According to rev-vdW-DF2, the reaction Al(C2H5)Cl2* → AlCl2* + C2H5* on Al/Sc-terminated Al3Sc(111) has a Al-C distance in the transition state (breaking bond) of 2.63 Å, a magnitude of the transition state's imaginary frequency (rigid slab) of 139 cm-1, a net Bader charge on the adsorbate in the transition state of -1.30 e and a zero-point correction to the forward barrier of -0.02 eV.

According to r2SCAN+rVV10, isolated Au atom on a suspended pristine 1H-WSe2 monolayer (at the saddle point for penetration through the sheet) has a distance from the sheet's mid-plane of 0.00 Å, a Bader charge of Au of -0.27 e, a Hirshfeld moment of Au of 0.03 μB, a net spin moment of 1 μB, a shortest Au-Se distance of 2.53 Å and a shortest Au-W distance of 2.54 Å.

At the HSE06 level, an O vacancy near the interface of amorphous HfO2 on amorphous InGaZnO4 (0.9 Å into the amorphous InGaZnO4 from interface 2, at a site bonded to 2 Ga + 1 Hf) (remark: one site in one model; one charge is only metastable; the glass itself may hold the carrier; a nearby site is lower; a lower state of another sort isn't counted; a lower structure may be missing; this method missed its lab check; includes rebonding) shows a mass-weighted displacement ΔQ between the charge states (+2/0) of 15.9 amu^½ Å.

According to r2SCAN+rVV10, ZrCp(NMe2)3 adsorbed on α-cristobalite SiO2(101) with 4.9 single silanols per nm² (associative (non-dissociative) adsorption at 0.61 nm⁻²) (remark: this method missed its lab check; at best metastable, as a reacted form is lower in r2SCAN+rVV10) has an adsorption energy (negative if bound) of -1.15 eV.

At the TASK level, a-Al2O3/a-InGaZnO4 interface with a nearby oxygen vacancy (2.0 Å from interface 1 on the amorphous Al2O3 side) (remark: one site in one model; shallow levels aren't counted; a lower structure may be missing) shows a stable charge with the Fermi level at the VBM of amorphous InGaZnO4 of 2 e and a stable charge with the Fermi level at the CBM of amorphous InGaZnO4 of 0.00 e.

According to RPBE + Boltzmann transport, CrB-type niobium monoboride (space group Cmcm) (remark: the same calculation in r2SCAN missed its lab check) has a phonon-limited resistivity at 295 K (along a) of 13.1 μΩ cm, a phonon-limited resistivity at 295 K (along b) of 9.15 μΩ cm, a phonon-limited resistivity at 295 K (along c) of 8.56 μΩ cm and a phonon-limited resistivity at 295 K (averaged over directions) of 9.91 μΩ cm.

At the r2SCAN+rVV10//rev-vdW-DF2 level, the reaction Ru(cymene)(chd)* → Ru(cyclo[CH2CHCHCHCHCH])(cymene)* + H* on Ru(0001) precovered with 0.6 cymene per nm² (1.59 nm² cell, chd: 1,3-cyclohexadiene, cymene: p-cymene) (remark: the same calculation in rev-vdW-DF2 missed its lab check on clean surfaces' barriers; any barrier to entering the layer is left out) shows an energy of the transition state relative to the gas-phase reactant of -0.92 eV.

According to B2GP-PLYP-D3(BJ)//ωB97X-D3(BJ), the gas-phase dissociation i-C3F7CN → CF3CFCN + CF3 (parent molecule: heptafluoroisobutyronitrile) (remark: not checked against measurements) has a bond dissociation energy at 0 K of 3.37 eV.

According to r2SCAN+rVV10, a shorted capacitor of polar (Pca21) Hf0.5Zr0.5O2 (001) between O-ended RuO2(100) electrodes (8 cation planes thick, ordered alloy, rutile RuO2 strained to fit the film, abrupt single-domain model, polarization counted from cubic fluorite, polarized from bottom to top, with one O moved from the film's outermost layer into the electrode at the bottom interface, one per 79 Å², neutral cell, planes counted from the interface that the polarization points away from) (remark: not checked against measurements; the film became distorted at an interface) has a mean cation Bader charge in cation plane 7 of 2.66 e and a mean cation Bader charge in cation plane 8 of 2.62 e.

According to PBE0-D3(BJ)//ωB97X-D3(BJ), the gas-phase dissociation InMe2(NiPr2) → InMe(NiPr2) + CH3 (remark: not checked against measurements) has a bond dissociation energy at 0 K of 2.62 eV.

At the r2SCAN on r2SCAN+rVV10 geometries level, a surface O atom (bonded to H and In, and to Hf of the adsorbate; 0.8 Å above the adsorbate-free surface's top heavy atom) beside the adsorbed product of the step O-H* + Hf(NMe2)4 → O-Hf(NMe2)3* + HNMe2 on hydroxylated bixbyite In2O3(111), with 3.4 bridging OH per nm² (coverage 0.56 per nm²) (remark: the product may have lower forms) shows a Bader charge of O (ground state) of -1.30 e and a Bader charge of O (with the core hole, counting its charge) of -0.82 e.

At the ωB97M-V//ωB97X-D3(BJ) level, gaseous PFBr⁻ (singlet, anion of: bromofluorophosphorus) shows an electronic energy of the triplet relative to the singlet of 0.38 eV.

According to rev-vdW-DF2//r2SCAN+rVV10, the etch reaction CoCl2(s) + NMe3(g) → CoCl2(NMe3)(g) of CoCl2 (bulk) (space group R-3m) (remark: only r2SCAN+rVV10 has a lab check's verdict) has an overall reaction energy per atom removed of 0.59 eV.

At the r2SCAN-D4//ωB97X-D3(BJ) level, gaseous Nb(NH2)2⁻ (triplet, anion of: diamidoniobium) shows an electronic energy of the quintet relative to the triplet of 0.00 eV.

At the ωB97M-V/C-PCM//B3LYP-D4 level, the aqueous cleavage of the Ge-H bond of GeH(SiH3)(OH)-H (a cluster model of SiGe) by water (3 further explicit waters, in pure water, direct path with no adduct) (remark: this method missed its lab check; ωB97M-V's barriers for Ge and SiGe are far above those from measured etch rates) shows a Gibbs energy barrier at 25 °C (largest rise from the reactants or any minimum reached first) of 170.7 kJ/mol and a log10 of the Eyring rate per bond in s⁻¹ (25 °C, in pure water) of -17.1.

According to HSE06 on r2SCAN+rVV10 geometries, layered hexagonal (held flat) AlN with Sc on 41.7% of the cation sites (stress-free, one quasi-random Al28Sc20N48 cell) (remark: not checked against measurements) has an energy relative to the wurtzite phase of 36.4 meV per formula unit.

At the HSE06 ΔSCF on r2SCAN+rVV10 geometries level, a C atom (in C5HF6O2, which has no bond to the surface; bonded to O and 2 C; one of 2 alike) of reacted hexafluoroacetylacetone (enol) (split into C5HF6O2 (with no bond to the surface) and H (on N)) on amorphous Si2N2O with 1.7 NH2, 3.4 OH and 3.4 NH per nm² (adsorbate coverage of 0.85 per nm²) (remark: its lab check passed, but had no case like this; one small patch, and a learned potential made the glass; the surface is metastable, as it has a lower form; other products may be lower) shows a core-level C 1s binding energy (from the vacuum level of the adsorbate-free surface, calibrated to one measured line) of 291.92 eV.

At the ωB97M-V without VV10//ωB97X-D3(BJ) level, gaseous RhCp(PMe3) (name: (cyclopentadienyl)(trimethylphosphine)rhodium) (remark: not checked against measurements; a ground state's spin is unsure) shows a mean static electronic polarizability of 23.7 Å³.

At the r2SCAN+rVV10 level, initially bare amorphous Al2O3, after adsorbing 7.2 HCl per nm² (1.11 nm² cell) (remark: a rebuilt layer, which a real surface needn't reach; one patch of a glass that a learned potential made) shows a mean Bader charge (added Cl bonded to 1 Al) of -0.81 e and a mean Cl-Al bond length (added Cl bonded to 1 Al) of 2.126 Å.

At the optB88-vdW//rev-vdW-DF2 level, the reaction AlH(acac)* → Al(acac)* + H* on Al-terminated RuAl(100) (acac: acetylacetonate) (remark: the same calculation in rev-vdW-DF2 missed its lab check) shows an activation barrier from the adsorbed reactant of 1.18 eV.

According to scalar-relativistic r2SCAN, an isolated neutral K–Pt atom pair (ΔE = E_pair − ΣE_atom, lowest electronic state identified) (remark: not checked against measurements; lacks spin-orbit coupling, which matters here) has an interaction energy (1 Å apart) of 144.5 eV, an interaction energy (1.1 Å apart) of 90.77 eV, an interaction energy (1.2 Å apart) of 57.22 eV, an interaction energy (1.3 Å apart) of 35.70 eV, an interaction energy (1.4 Å apart) of 21.77 eV and an interaction energy (1.5 Å apart) of 12.79 eV.

At the r2SCAN + Boltzmann transport level, CrB-type ZrAl(001) with a flat, clean surface (primitive surface cell) (remark: this method missed its lab check on pure metals) shows a diffuseness 1 - p of electron scattering (share of drift momentum lost, 0 if specular) of 0.057, an added resistivity times thickness per surface of a thick film (averaged over current directions) of 1.27 μΩ cm nm, an added resistivity times thickness per surface of a thick film (current along [100]) of 0.37 μΩ cm nm, an added resistivity times thickness per surface of a thick film (current along [010]) of 2.17 μΩ cm nm, a diffuseness 1 - p of electron scattering (share of drift momentum lost, 0 if specular) (before relaxation) of 0.065 and an added resistivity times thickness per surface of a thick film (if it were fully diffuse) of 22.35 μΩ cm nm.

According to r2SCAN+rVV10, MoO2Cl2 adsorbed on fluorinated rutile SnO2(110), with 4.7 terminal F and 4.7 bridging F per nm² (coverage 0.78 per nm², intact) (remark: at best metastable, as a reacted form is lower in r2SCAN+rVV10) has a shortest bond from adsorbate Mo to surface F of 2.24 Å, a shortest bond from adsorbate O to surface Sn of 2.13 Å, a largest change in Mo-O bond length on adsorption of 0.101 Å and a largest change in Mo-Cl bond length on adsorption of 0.052 Å.

At the transition-state theory on HSE06-D3(BJ)//r2SCAN+rVV10 level, the reaction C5H7O2* + H2O → Hacac + OH* at a full inhibitor layer of acetylacetone (enol) (bound by Hacac + OH* → C5H7O2* + H2O; 3.1 per nm²) on amorphous Ta2O5 with 4.7 OH per nm² (1.27 nm² cell, gas at 10 Pa) (remark: r2SCAN+rVV10 missed its lab check on layers' densities and losses; one patch of a glass that a learned potential made; the slab has a lower form; the top comes before the co-reactant splits; with estimated vibrations) shows a Arrhenius activation energy of the reaction from the adsorbed state (250 °C) of 0.47 eV, a log10 of the rate constant of the reaction from the adsorbed state in s⁻¹ (250 °C) of 7.5, a log10 of the reverse rate constant in s⁻¹ (250 °C) of 9.3 and a log10 of the reaction probability per collision (250 °C) of -6.3.

At the B2GP-PLYP-D3(BJ)//ωB97X-D3(BJ) level, the gas-phase dissociative electron attachment e⁻ + PH2Ph → PHPh + H⁻ (remark: not checked against measurements) shows a thermochemical threshold energy at 0 K of 2.72 eV.

At the HSE06 level, C on Si's site near the interface of nitrided SiO2 on 4H-SiC(11-20) (2.3 Å into the 4H-SiC from interface 2, at a site bonded to 3 C + 1 N) (remark: one site in one model) shows a net spin moment (charge state 0) of 0.00 μB, a length of the C atom's shortest bond, to N (charge state 0) of 1.557 Å and an intrinsic atomic orbital (IAO) charge of the C atom (charge state 0) of 0.19 e.

According to r2SCAN, one hydrogen atom at an oxygen vacancy site in amorphous InGaZnO4 with a low density of 5.53 g/cm³ (+1 charge state, H–Ga and H–Zn bond lengths 1.69 and 1.77 Å, shortest H···O distance 2.62 Å) (remark: a learned potential made the glass; this method's wavenumbers just missed their lab check) has a highest harmonic wavenumber of H of 1475 cm-1 and a Bader charge of H of -0.47 e.

According to rev-vdW-DF2, the surface reaction MoCl5(ads) + B(ads) → MoCl4(ads) + BCl(ads) on Mo(110) bearing 23.2 preadsorbed B per nm² (simulation cell of 1.12 nm² in the surface plane) (remark: this method missed its lab check on clean surfaces' barriers; an adsorbed state may be short-lived; the barrier may be too low, as DFT didn't follow the whole path; DFT didn't follow the whole path) has a reverse activation barrier from the separately adsorbed products of 3.49 eV.

At the r2SCAN level, an In atom (bonded to 6 O; 3.83 Å from the defect) at an O vacancy holding one H (charge +1; as H on metal; the missing O was bonded to 2 In and 2 Ga; nearest metals In at 2.0 Å, Ga at 2.3 Å, In at 2.3 Å, Ga at 2.4 Å and In at 2.9 Å) in amorphous In-Ga-Zn-O (In:Ga:Zn = 3:2:1) (remark: not checked against measurements; a learned potential made the glass; without the cell's charged background, about 0.2 eV higher per unit of positive charge; with the core hole its sign may differ) shows an initial-state In 1s binding-energy shift (relative to its element's mean in the defect-free film) of -0.22 eV and an initial-state In 1s binding-energy shift (relative to the same atom without the defect) of 0.10 eV.

According to r2SCAN, polar orthorhombic (Pca21) ZrO2 with Nd on 6.25% of the cation sites and compensating vacancies on 1.56% of the O sites (σ = 0, Zr30Nd2O63 SQS (one configuration), monodomain, direction 1 = longest axis, direction 3 = +P defined from the fluorite structure) (remark: not checked against measurements) has an elastic constant C11 of 325 GPa, an elastic constant C22 of 360 GPa, an elastic constant C33 of 359 GPa, an elastic constant C23 of 120 GPa, an elastic constant C13 of 100 GPa and an elastic constant C12 of 127 GPa.

At the RPBE on r2SCAN geometries level, S on Si's site at the stacking fault on (110) in WSi2 (space group I4/mmm) (with a shift of 1/4[1-11]) (remark: not checked against measurements) shows a segregation energy (on the site nearest the fault plane, negative if bound) of 0.338 eV and a segregation energy (on the lowest site near the fault, negative if bound) of 0.014 eV.

At the rev-vdW-DF2 level, Ru in place of one Cu atom 1.8 Å below the Cu(100) surface shows a height of Ru above the clean surface's top atoms of -1.69 Å, a displacement of Ru from the lattice site of 0.07 Å, a distance from Ru to the nearest Cu of 2.54 Å, a Bader charge of Ru of -0.20 e and a largest displacement of a host atom of 0.07 Å.